First-principles data

Within PBEsol, substitutional In on the Ag site (In(Ag)) (site 4 of 5) in Ag5Al3 intermetallic [R3m, No. 160] (1 in 20) is found to have a substitution energy of 0.1 eV.
Within LDA, substitutional P on the Te site (P(Te)) (site 2 of 2) in Ga2InTeSe2 [P3m1, No. 156] (1 in 8) (remark: doubtful: it includes the strain energy of another functional's geometry) is found to have a substitution energy of 0.8 eV.
Within PBEsol, substitutional Au on the Pd site (Au(Pd)) in A15 PdV3 [Pm-3n, No. 223] (1 in 8) is found to have a substitution energy of 0.3 eV.
Within vdW-DF-C09, substitutional Cd on the Au site (Cd(Au)) (site 1 of 3) in Sr2MgAu4In3 intermetallic [C222, No. 21] (1 in 12) (remark: doubtful: it includes the strain energy of another functional's geometry) is found to have a substitution energy of 0.3 eV.
Within HSE06, substitutional Ce on the Y site (Ce(Y)) in yttrium vanadium oxide (YVO4) [I4_1/amd, No. 141] (1 in 6) (remark: doubtful: it includes the strain energy of another functional's geometry) is found to have a substitution energy of -0.3 eV.
Substitutional Al on the Sn site (Al(Sn)) (site 3 of 3) in Sn3TiS4Se4 [Pm, No. 6] (1 in 6) was studied in HSE06+D3(BJ), where its substitution energy equals -0.6 eV.
Ag substituting for Pb (11-fold site) in Ba3Pb5 [Cmcm] (1 in 20) was studied in LDA (remark: doubtful: it includes the strain energy of another functional's geometry), where its substitution energy equals 1.1 eV.
Substitutional Y on the Ca site (Y(Ca)) in strontium calcium germanide (SrCaGe) [P4/nmm, No. 129] (1 in 8) was studied in MACE-MPA-0 (machine-learned potential), where its substitution energy equals 0.0 eV.